Within hybrid DFT (HSE06), a Ge monovacancy near the interface between HfO2 and Ge(001) (4.7 Å into the germanium beneath its HfO2-covered top (001) surface (interface 1), position bonded to 4 Ge) (remark: one site in one model; one charge is only metastable; this method missed its lab check; includes rebonding) is found to have an energy level above the valence band of germanium for a vertical change of charge state from +1 to 0 of 0.27 eV, an E(q = 0, geometry of q = +1) − E(q = 0, relaxed geometry) of 0.53 eV, an energy level above the valence band of germanium for a vertical change of charge state from 0 to +1 of -0.42 eV, an E(q = +1, geometry of q = 0) − E(q = +1, relaxed geometry) of 0.16 eV and a mass-weighted structural difference between the equilibrium geometries in charge states +1 and 0 of 17.2 amu^½ Å.